Relaxed structures from a DFT study of B on Ga's site at the As core of the 90° Shockley partial in GaAs (F-43m)

They can include metastable forms and reference structures, such as a clean host or a free molecule. Learned potentials proposed many of the starting structures, and made any amorphous part.

The defect in the dipole's cell (As288BGa287, charge -3, net moment 1 μB), relaxed in r2SCAN:
576
Lattice="19.6274 -19.6999 0.0151 21.968 19.6999 -0.0305 0 0 16.0337" pbc="T T T"
As 20.434 -16.827 0.018
Ga 22.722 -16 0.018
As 15.69 -13.523 0.014
As 22.622 -13.544 0.014
Ga 18.005 -12.706 0.015
Ga 24.902 -12.684 0.005
As 10.98 -10.272 0.017
As 17.969 -10.245 0.013
As 24.866 -10.246 0.005
Ga 20.287 -9.431 0.011
As 20.316 -6.974 0.012
As 27.168 -7.014 0.002
Ga 22.634 -6.15 0.01
Ga 29.467 -6.226 0.015
Ga 8.59 -6.127 0.02
Ga 15.695 -6.138 0.006
As 29.484 -3.815 0.022
As 8.496 -3.667 0.023
As 15.822 -3.681 0.002
As 22.749 -3.696 0.01
Ga 3.802 -2.874 0.019
Ga 18.184 -2.864 0.011
Ga 25.073 -2.866 0.013
Ga 31.712 -2.847 0.035
As 18.531 -0.419 0.012
Ga 27.936 0.296 0.04
Ga 1.107 0.412 0.027
Ga 20.863 0.418 0.007
As 28.245 2.765 -0.002
As 21.156 2.87 0.007
As 35.466 2.878 0.001
As 14.363 3.007 -0.003
Ga 30.702 3.419 0.014
Ga 23.504 3.687 0.012
Ga 37.769 3.716 -0.013
Ga 16.646 3.762 0.007
As 30.648 5.974 -0.005
As 23.596 6.149 0.004
As 16.711 6.199 0.007
Ga 25.937 6.944 0.007
Ga 32.944 6.928 -0.007
Ga 19.006 7.005 0.001
As 12.126 9.428 -0.012
As 25.954 9.414 0
As 19.016 9.454 -0.001
Ga 14.424 10.227 0.012
Ga 28.285 10.227 0.006
Ga 21.318 10.27 -0.005
As 14.386 12.66 0.031
As 21.27 12.725 -0.01
As 28.247 12.7 -0.006
Ga 16.643 13.547 -0.014
Ga 23.576 13.539 -0.011
As 23.464 15.995 -0.019
Ga 18.8 16.833 -0.025
As 3.449 -0.421 0.085
Ga 7.908 0.396 0.066
Ga 13.882 0.626 0.278
Ga 11.64 0.615 1.312
Ga 12.169 -6.055 1.947
As 12.232 -3.57 1.858
As 10.972 2.938 1.903
As 16.984 -16.81 2.02
Ga 19.283 -15.989 2.024
As 19.171 -13.534 2.019
As 26.05 -13.502 1.994
Ga 14.509 -12.702 2.023
Ga 21.474 -12.717 2.016
As 21.433 -10.264 2.014
As 14.484 -10.23 2.014
As 28.307 -10.246 1.992
Ga 30.615 -9.471 2.006
Ga 9.816 -9.41 2.026
Ga 16.812 -9.413 2.021
Ga 23.733 -9.436 2.014
As 23.75 -6.992 2.014
As 30.591 -7.049 2.014
As 9.823 -6.911 2.018
As 16.841 -6.949 2.026
Ga 26.054 -6.182 2.009
Ga 32.858 -6.192 2.03
Ga 19.177 -6.141 2.02
As 32.796 -3.76 2.039
As 5.019 -3.682 2.03
As 19.301 -3.684 2.027
As 26.129 -3.748 2.014
Ga 21.643 -2.854 2.018
Ga 28.415 -2.911 2.017
Ga 35.037 -2.886 2.017
Ga 14.676 -2.807 1.986
As 28.977 -0.567 2.044
As 21.971 -0.409 2.014
As 34.775 -0.437 1.996
Ga 32.402 0.303 2.022
Ga 17.496 0.416 2.04
Ga 24.347 0.399 1.987
Ga 39.248 0.43 1.957
As 4.242 2.87 2.007
As 17.722 2.875 2.01
As 24.672 2.852 2.002
Ga 27.076 3.616 2.011
Ga 20.032 3.701 2.012
Ga 34.24 3.678 2.011
Ga 6.495 3.757 1.967
Ga 13.215 3.831 1.974
As 27.113 6.099 2
As 34.161 6.148 1.999
As 13.272 6.249 2.003
As 20.133 6.16 2.004
Ga 29.478 6.861 2.004
Ga 8.707 7.025 1.951
Ga 15.575 7.006 2.01
Ga 22.449 6.98 2.006
As 15.573 9.442 2.016
As 22.473 9.442 2.001
As 29.478 9.374 1.998
Ga 17.86 10.273 1.998
Ga 24.792 10.257 2
As 17.808 12.723 1.987
As 24.757 12.722 1.996
Ga 20.098 13.542 1.99
Ga 27.077 13.553 2
As 19.98 15.995 1.975
Ga 22.265 16.818 1.979
As 21.946 19.276 1.977
Ga 7.337 -2.798 2.069
As 15.204 -0.396 2.066
Ga 4.647 0.42 2.074
As 31.944 2.756 2.059
As 7.031 -0.342 2.211
As 11.749 -0.36 3.64
Ga 11.182 -2.751 3.919
Ga 35.901 0.439 3.946
Ga 9.861 3.809 3.932
As 9.85 6.241 3.946
As 20.442 -16.824 4.028
Ga 22.732 -15.997 4.03
As 15.7 -13.522 4.024
As 22.623 -13.544 4.021
Ga 18.013 -12.706 4.025
Ga 24.913 -12.715 4.014
As 10.982 -10.267 4.029
As 24.869 -10.269 4.014
As 17.977 -10.248 4.021
Ga 27.164 -9.456 4.003
Ga 13.302 -9.387 4.011
Ga 20.292 -9.432 4.02
As 20.323 -6.977 4.02
As 27.16 -7.028 4.013
As 13.317 -6.897 3.989
Ga 29.46 -6.257 4.02
Ga 15.673 -6.105 4.028
Ga 22.637 -6.147 4.018
Ga 8.667 -6.013 4.028
As 29.454 -3.856 4.016
As 22.754 -3.697 4.02
As 36.209 -3.729 4
As 15.767 -3.638 4.038
As 8.691 -3.502 4.036
Ga 3.774 -2.886 4.022
Ga 25.076 -2.872 4.02
Ga 18.152 -2.845 4.027
As 3.437 -0.428 4.022
As 25.407 -0.435 4.008
As 38.219 -0.409 3.994
Ga 27.791 0.267 3.991
Ga 1.113 0.416 4.001
Ga 20.861 0.42 4.038
As 28.211 2.748 4.015
As 14.289 2.876 3.962
As 21.167 2.873 4.011
As 35.47 2.88 4.01
As 7.577 2.999 3.997
Ga 16.586 3.694 4.006
Ga 23.517 3.686 4.002
Ga 37.774 3.719 4.001
As 30.635 6.01 4.028
As 16.683 6.151 4.01
As 23.61 6.154 4.003
Ga 32.948 6.934 4.006
Ga 12.14 7.035 4.004
Ga 18.985 6.976 4.005
Ga 25.951 6.961 3.997
As 19.003 9.432 3.999
As 25.976 9.438 3.998
As 12.127 9.46 4.007
Ga 14.423 10.26 4.012
Ga 21.306 10.255 4.003
Ga 28.314 10.263 3.995
As 14.386 12.696 4.015
As 21.259 12.712 3.995
As 28.306 12.759 3.995
Ga 16.665 13.527 3.999
Ga 23.564 13.528 3.996
As 23.443 15.985 3.988
Ga 18.838 16.828 3.988
Ga 31.695 -2.969 4.071
As 31.454 -0.56 4.144
As 18.509 -0.401 4.087
Ga 14.05 0.401 4.053
Ga 30.651 3.478 4.052
Ga 8.067 0.608 4.299
Ga 10.306 0.603 5.337
As 34.863 -0.449 5.938
As 10.945 2.927 5.912
As 16.983 -16.815 6.04
Ga 19.284 -15.991 6.038
As 19.174 -13.534 6.032
As 26.048 -13.502 6.032
Ga 14.505 -12.709 6.023
Ga 21.478 -12.716 6.029
As 21.437 -10.26 6.026
As 28.31 -10.25 6.005
As 14.481 -10.237 6.012
Ga 30.61 -9.456 6.027
Ga 9.816 -9.404 6.029
Ga 16.811 -9.423 6.022
Ga 23.738 -9.428 6.017
As 16.845 -6.963 6.018
As 23.76 -6.981 6.022
As 30.599 -7.034 6.03
As 9.821 -6.909 6.032
Ga 26.067 -6.165 6.016
Ga 32.883 -6.221 6.048
Ga 12.165 -6.054 6.013
Ga 19.179 -6.149 6.022
As 4.991 -3.714 6.019
As 19.302 -3.695 6.019
As 26.158 -3.727 6.025
As 12.218 -3.565 6.012
Ga 21.642 -2.863 6.021
Ga 28.451 -2.873 6
Ga 35.071 -2.908 5.998
Ga 7.295 -2.819 6.019
As 28.992 -0.518 5.956
As 21.977 -0.418 6.027
Ga 24.313 0.413 6.004
Ga 39.322 0.431 5.999
As 4.236 2.874 6.023
As 17.701 2.872 6.017
As 24.653 2.863 6.009
Ga 13.236 3.724 5.975
Ga 20.026 3.692 6.011
Ga 27.04 3.651 5.986
Ga 34.236 3.66 6.027
Ga 6.5 3.757 6.026
As 27.098 6.125 6.004
As 34.157 6.135 6.011
As 13.259 6.174 5.992
As 20.128 6.156 6.011
Ga 29.451 6.915 6.005
Ga 8.712 7.014 5.968
Ga 15.553 6.988 6.008
Ga 22.449 6.97 6.006
As 15.562 9.434 6.013
As 22.469 9.432 6.006
As 29.468 9.409 6.006
Ga 17.86 10.246 6.004
Ga 24.79 10.243 6.003
As 17.82 12.692 5.995
As 24.745 12.706 6
Ga 20.105 13.533 6.003
Ga 27.065 13.526 5.996
As 19.997 15.988 5.995
Ga 22.281 16.819 6.002
As 22.023 19.284 6.009
As 32.837 -3.793 6.068
Ga 14.63 -2.777 6.065
As 6.744 -0.406 6.102
Ga 4.46 0.407 6.066
Ga 17.319 0.426 6.083
As 31.921 2.755 6.096
As 14.923 -0.326 6.205
Ga 32.52 0.328 6.166
As 10.195 -0.387 7.646
Ga 10.804 -2.777 7.92
Ga 27.786 0.344 7.883
Ga 35.919 0.382 7.935
Ga 9.876 3.777 7.931
As 20.443 -16.827 8.045
Ga 22.729 -15.996 8.04
As 15.683 -13.531 8.034
As 22.63 -13.538 8.033
Ga 18.001 -12.71 8.036
Ga 24.909 -12.674 8.024
As 10.976 -10.266 8.037
As 17.967 -10.249 8.032
As 24.879 -10.232 8.022
Ga 13.305 -9.422 8.018
Ga 20.286 -9.432 8.029
Ga 27.182 -9.425 8.008
As 20.315 -6.975 8.031
As 27.195 -6.985 8.019
As 13.345 -6.946 7.996
Ga 29.499 -6.185 8.03
Ga 8.588 -6.126 8.037
Ga 15.692 -6.139 8.024
Ga 22.633 -6.148 8.026
As 36.212 -3.775 7.993
As 8.493 -3.667 8.039
As 15.819 -3.682 8.02
As 22.747 -3.695 8.03
As 29.538 -3.747 8.019
Ga 3.803 -2.879 8.043
Ga 18.18 -2.864 8.027
Ga 25.07 -2.863 8.014
As 18.528 -0.42 8.027
As 25.405 -0.423 8.01
As 38.229 -0.429 8.003
Ga 20.857 0.422 8.015
As 28.17 2.804 8
As 35.454 2.826 8.022
As 7.634 2.879 8.006
As 21.156 2.873 8.02
As 14.364 3.006 8.012
Ga 30.581 3.555 8.045
Ga 23.505 3.689 8.013
Ga 37.756 3.708 8.016
Ga 16.647 3.764 8.019
As 30.609 6.058 8.019
As 9.844 6.211 7.966
As 16.711 6.203 8.015
As 23.597 6.151 8.016
Ga 25.937 6.947 8.014
Ga 32.936 6.936 8.009
Ga 12.141 6.995 7.993
Ga 19.008 7.005 8.017
As 12.13 9.424 8
As 25.953 9.415 8.014
As 19.015 9.455 8.018
Ga 14.423 10.237 8.022
Ga 28.285 10.223 8.019
Ga 21.319 10.265 8.013
As 14.387 12.673 8.043
As 21.27 12.72 8.012
As 28.246 12.698 8.01
Ga 16.673 13.49 8.001
Ga 23.577 13.534 8.011
As 23.464 15.991 8.01
Ga 18.835 16.806 8.003
As 3.46 -0.424 8.12
Ga 1.123 0.413 8.081
Ga 7.903 0.396 8.083
Ga 31.842 -3.002 8.154
Ga 13.883 0.624 8.292
As 32.381 -0.617 8.566
Ga 11.641 0.613 9.326
As 34.635 -0.596 9.767
As 12.23 -3.571 9.875
As 10.974 2.936 9.918
As 16.988 -16.82 10.04
Ga 19.288 -15.989 10.044
As 19.171 -13.535 10.038
As 26.05 -13.504 10.012
Ga 14.465 -12.752 10.036
Ga 21.476 -12.714 10.034
As 14.461 -10.266 10.03
As 21.438 -10.258 10.031
As 28.305 -10.252 10.008
Ga 30.613 -9.492 10.018
Ga 9.814 -9.409 10.047
Ga 16.793 -9.435 10.037
Ga 23.74 -9.426 10.029
As 30.595 -7.071 10.021
As 16.829 -6.965 10.043
As 23.765 -6.977 10.028
As 9.821 -6.91 10.036
Ga 19.166 -6.151 10.036
Ga 26.073 -6.159 10.021
Ga 12.168 -6.056 9.966
As 19.289 -3.691 10.044
As 26.161 -3.71 10.019
Ga 35.078 -3.002 10.004
Ga 21.63 -2.858 10.032
Ga 28.474 -2.915 10.025
Ga 14.673 -2.807 10.004
As 28.749 -0.464 9.972
As 21.935 -0.409 10.039
Ga 24.289 0.418 10.011
Ga 39.236 0.42 10.041
As 4.247 2.869 10.027
As 17.724 2.878 10.024
As 24.645 2.864 10.025
Ga 27.037 3.641 10.026
Ga 34.149 3.559 10.012
Ga 20.035 3.702 10.029
Ga 6.497 3.755 9.985
Ga 13.217 3.827 9.989
As 27.097 6.115 10.026
As 34.101 6.065 10.008
As 13.274 6.245 10.017
As 20.133 6.162 10.023
Ga 8.707 7.019 9.967
Ga 15.577 7.001 10.021
Ga 22.451 6.978 10.024
As 15.575 9.437 10.025
As 22.473 9.439 10.021
As 29.47 9.388 10.029
Ga 17.862 10.267 10.026
Ga 24.794 10.252 10.021
As 17.808 12.716 10.03
As 24.757 12.717 10.018
Ga 20.099 13.533 10.018
Ga 27.078 13.547 10.02
As 19.98 15.985 10.018
Ga 22.264 16.814 10.013
As 21.939 19.272 10.032
Ga 32.878 -6.281 10.097
As 5.021 -3.687 10.052
Ga 7.338 -2.8 10.089
As 15.204 -0.396 10.083
Ga 4.654 0.418 10.102
Ga 17.496 0.418 10.056
As 31.719 2.749 10.091
Ga 29.457 6.883 10.05
As 32.836 -3.861 10.181
As 7.036 -0.343 10.232
Ga 31.042 0.363 10.359
As 11.752 -0.36 11.656
Ga 11.184 -2.751 11.936
Ga 9.862 3.804 11.948
As 20.448 -16.826 12.045
Ga 22.736 -15.995 12.046
As 15.673 -13.55 12.035
As 22.624 -13.543 12.037
Ga 17.993 -12.722 12.038
Ga 24.914 -12.715 12.03
As 10.977 -10.283 12.044
As 17.965 -10.262 12.036
As 24.869 -10.268 12.03
Ga 27.164 -9.458 12.018
Ga 13.294 -9.4 12.027
Ga 20.284 -9.44 12.034
As 20.318 -6.983 12.034
As 27.161 -7.026 12.025
As 13.313 -6.906 12.005
Ga 29.47 -6.289 12.023
Ga 22.634 -6.15 12.03
Ga 15.668 -6.112 12.044
Ga 8.667 -6.014 12.048
As 29.467 -3.874 12.019
As 22.749 -3.698 12.029
Ga 3.775 -2.888 12.044
Ga 25.07 -2.874 12.024
Ga 18.146 -2.847 12.045
As 3.437 -0.43 12.048
As 25.359 -0.427 12.031
As 38.003 -0.42 11.984
Ga 27.698 0.348 11.996
Ga 1.113 0.413 12.037
Ga 35.563 0.389 11.972
As 35.423 2.849 11.997
As 14.29 2.876 11.979
As 21.163 2.873 12.035
As 7.58 2.996 12.014
Ga 16.588 3.692 12.023
Ga 23.51 3.691 12.036
Ga 37.75 3.689 11.997
As 16.684 6.149 12.025
As 9.85 6.234 11.962
As 23.606 6.156 12.029
Ga 32.935 6.914 12.026
Ga 12.14 7.024 12.019
Ga 18.985 6.975 12.028
Ga 25.949 6.958 12.035
As 12.127 9.446 12.022
As 19.003 9.432 12.027
As 25.975 9.435 12.025
Ga 14.434 10.212 12.039
Ga 21.307 10.253 12.025
Ga 28.311 10.265 12.027
As 21.259 12.71 12.021
As 28.307 12.759 12.019
Ga 16.653 13.536 12.04
Ga 23.565 13.525 12.018
As 23.445 15.981 12.014
Ga 18.805 16.835 12.013
As 36.172 -3.706 12.068
As 15.763 -3.643 12.055
As 8.693 -3.503 12.054
As 18.499 -0.402 12.109
Ga 14.051 0.401 12.071
Ga 20.848 0.421 12.069
As 28.174 2.789 12.052
As 30.616 6.016 12.085
As 14.403 12.635 12.065
Ga 31.693 -2.989 12.19
Ga 30.624 3.493 12.15
Ga 8.075 0.606 12.317
As 31.268 -0.561 12.689
Ga 10.312 0.602 13.355
As 28.92 -0.595 13.885
As 10.946 2.926 13.93
As 16.969 -16.817 14.036
Ga 19.276 -15.997 14.043
As 19.166 -13.539 14.043
As 26.045 -13.507 14.047
Ga 14.487 -12.735 14.04
Ga 21.471 -12.721 14.042
As 14.472 -10.256 14.026
As 21.431 -10.264 14.04
As 28.302 -10.262 14.02
Ga 30.603 -9.479 14.039
Ga 9.816 -9.411 14.047
Ga 16.803 -9.434 14.038
Ga 23.733 -9.435 14.032
As 30.579 -7.061 14.047
As 16.841 -6.97 14.032
As 23.752 -6.987 14.035
As 9.822 -6.914 14.048
Ga 19.176 -6.154 14.037
Ga 26.059 -6.181 14.032
Ga 12.165 -6.057 14.029
As 4.996 -3.713 14.037
As 19.302 -3.698 14.034
As 26.126 -3.737 14.033
As 12.218 -3.567 14.029
Ga 28.44 -3.001 14.025
Ga 21.643 -2.865 14.038
Ga 7.299 -2.819 14.036
Ga 34.949 -2.848 14.043
As 34.444 -0.37 14.014
Ga 39.206 0.419 13.981
As 4.238 2.872 14.039
As 17.699 2.872 14.037
As 24.65 2.862 14.045
Ga 34.215 3.61 14.033
Ga 13.237 3.724 13.993
Ga 20.023 3.69 14.035
Ga 6.5 3.754 14.042
As 27.102 6.114 14.042
As 34.136 6.095 14.022
As 13.259 6.173 14.011
As 20.126 6.153 14.032
Ga 8.709 7.005 13.982
Ga 15.558 6.973 14.031
Ga 22.445 6.97 14.031
As 15.569 9.414 14.043
As 22.469 9.431 14.027
As 29.468 9.403 14.037
Ga 24.789 10.242 14.026
Ga 17.855 10.257 14.03
As 17.81 12.71 14.032
As 24.748 12.705 14.02
Ga 20.097 13.544 14.021
Ga 27.066 13.528 14.016
As 19.98 16.001 14.014
Ga 22.266 16.826 14.015
As 21.948 19.286 14.004
Ga 32.869 -6.284 14.075
As 32.795 -3.869 14.137
Ga 14.629 -2.778 14.082
As 6.751 -0.407 14.119
As 21.98 -0.42 14.051
Ga 4.471 0.407 14.08
Ga 17.314 0.426 14.105
Ga 24.316 0.413 14.059
As 31.995 2.491 14.084
Ga 27.038 3.635 14.059
Ga 29.457 6.907 14.065
As 14.92 -0.326 14.225
B 32.412 0.305 14.204
As 10.198 -0.388 15.663
Ga 10.806 -2.778 15.937
As 31.46 -0.418 15.924
Ga 9.876 3.778 15.949
Ga 13.309 -9.423 16.032
Ga 27.167 -9.445 16.024
As 13.347 -6.946 16.01
As 36.159 -3.695 16.023
As 25.49 -0.438 16.009
As 38.106 -0.411 15.987
Ga 35.747 0.421 15.974
As 7.634 2.879 16.023
As 9.843 6.212 15.983
Ga 12.139 6.999 16.012
